crystal & system & theory & remark & ⁷¹Ga QCC (C_Q) [MHz] & η$_{Q}$ \\
\hline
InGaZnO$_{4}$ in a low-density amorphous state at 5.53 g/cm³ & Ga atom (with a share of the trapped electrons; neighbours O at 1.86, 1.87 and 1.89 Å; nearest metal Zn at 2.50 Å; 1.62 Å from the defect) at an O vacancy (charge 0; the missing O was bonded to 2 In, 1 Ga and 1 Zn; nearest metals Zn at 1.5 Å, Ga at 1.6 Å, In at 2.3 Å, In at 2.6 Å and Zn at 3.8 Å) & HSE06 on r²SCAN geometries & such values missed their lab check; a learned potential made the glass; the sign means little, as η is near 1 & -3.8 & 0.86 \\